First-principles data

We ran rev-vdW-DF2//r2SCAN+rVV10 on MoOCl4 adsorbed on a full inhibitor layer of butylphosphonic acid (bound by BuPO3H2 + OH* → PC4H10O3* + H2O; 3.4 per nm²) on amorphous SiO2 with 4.1 OH per nm² (1.45 nm² cell) (remark: not checked against measurements; one patch of a glass that a learned potential made; the slab has a lower form) and found that its molecular E<sub>ads</sub>, negative for exothermic adsorption is -0.68 eV.